Q: What does r2SCAN+U give for Cu1 Fe2 O8 Sr3 in Pmm2 (at T = 300 K) (remark: metallic, and in good metals electrons carry most of the heat; the lattice part leaves out scattering by electrons, so may be too high)?
A: The lattice thermal conductivity within one 100 nm grain (a) is 3.1 W/(m K), the lattice thermal conductivity within one 100 nm grain (b) is 1.5 W/(m K) and the lattice thermal conductivity within one 100 nm grain (c) is 2.6 W/(m K).

Task: estimate the DFT (r2SCAN) result for ZnAl2Se2S2 in C2 (at 600 K).
Answer: lattice thermal conductivity within one 100 nm grain (a) 2.6 W/(m K), lattice thermal conductivity within one 100 nm grain (b) 3.0 W/(m K) and lattice thermal conductivity within one 100 nm grain (c) 2.8 W/(m K)

Task: estimate the r2SCAN+U result for Ca1 Co1 F6 Fe1 in P4$_2$nm (at T = 300 K).
Answer: lattice thermal conductivity within one 100 nm grain (a) 2.6 W/(m K), lattice thermal conductivity within one 100 nm grain (b) 2.6 W/(m K) and lattice thermal conductivity within one 100 nm grain (c) 3.4 W/(m K)

Task: estimate the r2SCAN+U result for nickelaustinite (CaNi(AsO$_4$)(OH)) (at T = 300 K).
Answer: lattice thermal conductivity within one 100 nm grain (a) 2.9 W/(m K), lattice thermal conductivity within one 100 nm grain (b) 2.5 W/(m K) and lattice thermal conductivity within one 100 nm grain (c) 3.0 W/(m K)

Q: What does DFT (r2SCAN) give for Ga1 Ni1 S7 Sm3 in P6$_3$ (at T = 300 K)?
A: The lattice thermal conductivity within one 100 nm grain (a) is 0.98 W/(m K), the lattice thermal conductivity within one 100 nm grain (b) is 0.98 W/(m K) and the lattice thermal conductivity within one 100 nm grain (c) is 1.7 W/(m K).

Q: What does r2SCAN+rVV10 give for Ag1 Cu1 In2 Se4 in I$\bar{4}$2m (at T = 300 K)?
A: The lattice thermal conductivity within one 100 nm grain (a) is 1.4 W/(m K), the lattice thermal conductivity within one 100 nm grain (b) is 1.4 W/(m K) and the lattice thermal conductivity within one 100 nm grain (c) is 0.93 W/(m K).

Task: estimate the DFT (r2SCAN) result for MgCdSi2P4 in I-4 (at 300 K).
Answer: lattice thermal conductivity within one 100 nm grain (a) 5.4 W/(m K), lattice thermal conductivity within one 100 nm grain (b) 5.4 W/(m K) and lattice thermal conductivity within one 100 nm grain (c) 4.5 W/(m K)

Q: What does DFT (r2SCAN) give for LSO (Lu$_2$SiO$_5$) (at T = 300 K)?
A: The lattice thermal conductivity within one 100 nm grain (a) is 2.4 W/(m K), the lattice thermal conductivity within one 100 nm grain (b) is 2.6 W/(m K) and the lattice thermal conductivity within one 100 nm grain (c) is 2.3 W/(m K).

Task: estimate the DFT (r2SCAN) result for In1 S4 Sb1 in Imma (at T = 300 K).
Answer: lattice thermal conductivity within one 100 nm grain (a) 3.3 W/(m K), lattice thermal conductivity within one 100 nm grain (b) 2.5 W/(m K) and lattice thermal conductivity within one 100 nm grain (c) 2.3 W/(m K)

Q: What does DFT (r2SCAN) give for Cu2ZnO4 in R3m (at 300 K)?
A: The lattice thermal conductivity within one 100 nm grain (a) is 8.7 W/(m K), the lattice thermal conductivity within one 100 nm grain (b) is 8.7 W/(m K) and the lattice thermal conductivity within one 100 nm grain (c) is 7.9 W/(m K).

Q: What does DFT (r2SCAN) give for Ba1 O1 Se1 Zn1 in Cmcm (at T = 300 K)?
A: The lattice thermal conductivity within one 100 nm grain (a) is 1.7 W/(m K), the lattice thermal conductivity within one 100 nm grain (b) is 1.1 W/(m K) and the lattice thermal conductivity within one 100 nm grain (c) is 2.5 W/(m K).

Q: What does r2SCAN+rVV10 give for Ca3 Ge1 Se4 in Pmm2 (at T = 300 K)?
A: The lattice thermal conductivity within one 100 nm grain (a) is 2.9 W/(m K), the lattice thermal conductivity within one 100 nm grain (b) is 1.5 W/(m K) and the lattice thermal conductivity within one 100 nm grain (c) is 2.3 W/(m K).